Computed values

Calculations on BaLaP₂Pd₂ [P-3m1] with r²SCAN yield a volume of 22.8 Å³/atom. With MS-B86bl, we obtain for the (110) surface of MgLa2Y [P4mm] (5.2 Å film) a work function of 2.74 eV. Calculations on a neutral S vacancy (site 3 of 3) in Pb8S5SeTe2 [P2/m] (32-atom cell, from the pure elements) with r²SCAN yield a formation energy of 2.57 eV. Calculations on Al₈As₃N₄P [Cm] with r²SCAN yield a density of 3.595 g/cm³, a mean distance to the nearest neighbour of 2.032 Å, a lattice constant a of 11.18 Å, a lattice constant b of 6.936 Å, a lattice constant c of 8.408 Å and a β of the conventional cell of 131.6 °. With HSEsol, we obtain for the (100) surface of Cd3Hg2S3Se2 [C2] (14.1 Å film) an ionization potential of 6.49 eV. Calculations on the neutral C vacancy (V(C)) (site 1 of 2) in C₃N₂Zr₈ [C2/m] (26 atoms/cell) with PBEsol yield a density of states within about 0.4 eV of the Fermi level of 0.510 states/eV per atom. Calculations on a Ge-for-Al substitution (Ge(Al)) in AlFe₂Mn [I4/mmm] (1 of 8 replaced) with PBEsol yield a calculated gap between filled and empty levels of 0.000 eV. With PET-OMat-S (machine-learned potential), we obtain for the (11-20) surface of Ni2CuAl2 [R3m] (9.3 Å film) a surface energy of 1.53 J/m2. With MS0, we obtain for a Bi-for-Te substitution (Bi(Te)) in Ag₃Te₄V [P-43m] (1 of 16 replaced) (remark: doubtful: it includes the strain energy of another functional's geometry) a substitution energy of 1.39 eV. Calculations on N₄SiSn₂ [Imma] with r²SCAN yield a formation energy of -0.18 eV/atom. With PBEsol, we obtain for Co₂Ni₄Zr [I4/mmm] a bulk modulus of 208 GPa. Calculations on a Fe-for-Mn substitution (Fe(Mn)) in Al₄Co₂Mn [R-3m] (1 of 6 replaced) with r²SCAN+rVV10 (remark: doubtful: it includes the strain energy of another functional's geometry) yield a substitution energy of 0.62 eV. Calculations on the Cl₆LaNa₃(11-20) surface [R-3] (14.0 Å thick layer) with HISS yield an electron affinity of 2.00 eV. With HSE06, we obtain for the Au₃GaSn(010) surface [P2₁/m] (8.4 Å thick layer) (remark: doubtful: it includes the strain energy of another functional's geometry) a surface energy of 0.70 J/m2. Calculations on MnPd₆Sc [P4/mmm] with PBEsol+DMFT yield a largest lasting moment of a d shell in the paramagnet of 4.127 μB and a largest instantaneous moment of a d shell of 4.204 μB. With HSE06, we obtain for MgZnS2 [Pmn21] a formation energy of -1.27 eV/atom. Calculations on the neutral O vacancy (V(O)) (site 3 of 4) in alpha-As₂Cu₂O₇ (44 atoms/cell) with r²SCAN (remark: not the ground state; doubtful: two programs disagree under PBEsol) yield a net spin moment of the cell of 8 μB. With BEEF-vdW, we obtain for the Bi₂F₈Fe(110) surface [C2/m] (11.5 Å thick layer) (remark: doubtful: it includes the strain energy of another functional's geometry) a surface energy of 0.52 J/m2. Calculations on a slab cut parallel to the (11-20) plane of ordered Mg₀.₂₅Zn₀.₇₅Te (roughly 11 Å in thickness, outermost Te sites occupied by Se) with HISS yield a calculated band gap of 3.26 eV. Calculations on the Ag₂Au₂BiSn(100) surface [I4mm] (4.1 Å thick layer) with SG4 (remark: doubtful) yield a density of states within about 0.2 eV of the Fermi level of 0.399 states/eV per atom. With HSE06, we obtain for the Co₂IrPt(100) surface [P4/nmm] (3.7 Å thick layer) a calculated band gap of 0.00 eV. With PET-OMAD-S (machine-learned potential), we obtain for the neutral Mg vacancy (V(Mg)) (9-fold site) in AsCuMg [Pnma] (48-atom cell, μi = μi(pure element)) a formation energy of 1.25 eV. Calculations on the (010) surface of Li3AlGa2O6 [Cm] (9.2 Å film) with HSE06 yield an ionization potential of 7.04 eV. Calculations on the anti-Ruddlesden-Popper I₂Na₄O(100) surface (11.6 Å thick layer) with r²SCAN yield a calculated band gap of 2.61 eV.